Ge2SSe in P21/c by DFT (PBEsol) => effective mass of electrons 0.27 m₀
tetragonal Cs$_{2}$NaBiCl$_{6}$ in P4/mmm, at 8 GPa by DFT-LDA => effective mass of electrons 0.23 m₀
rhombohedral GaAlO$_{3}$ in R3c, +0.5% biaxial strain in the (0001) plane by PW91 => effective mass of electrons 0.34 m₀
trigonal Sn$_{4}$S$_{5}$Se$_{3}$ in P3m1 by PBE+D3(BJ) => effective mass of electrons 0.35 m₀
monoclinic CSi$_{11}$ in C2 by DFT (PBE) (remark: doubtful) => effective mass of electrons 0.30 m₀
h-BN in P63/mmc, -2.25% biaxial strain in the (0001) plane by DFT-LDA => effective mass of electrons 0.51 m₀
tetragonal SbOCl$_{3}$ in P4$_{2}$/mnm, at 1.5 GPa by rev-vdW-DF2 => effective mass of electrons 1.27 m₀
SrHgO2 in Pnma by DFT (PBE) => effective mass of electrons 0.32 m₀
monoclinic Y$_{3}$Sc$_{2}$Ga$_{3}$N$_{8}$ in Cm by DFT-LDA => effective mass of electrons 0.87 m₀
CsSnBrCl$_{2}$ perovskite in P4/mmm by DFT (PBE) => effective mass of electrons 0.14 m₀
MgZn3Cd2O6 in Cm, +1% biaxial strain in the (100) plane by PW91 => effective mass of electrons 0.14 m₀
monoclinic SnSiO$_{4}$ in C2 by DFT (PBE) => effective mass of electrons 0.66 m₀